Calculated properties

formula, system, functional, remark, (1+/1-) transition level below the conduction band [eV]
single Cl-for-O substitution in an amorphous InGaZnO4 model obtained by cooling at 3 K ps⁻¹, "oxygen site, original nearest neighbors: Zn 1.99 Å, In 2.03 Å, In 2.05 Å", DD-PBE0, a learned potential made the glass; not checked against measurements; one site in one model; includes a lasting rearrangement of the glass, -0.32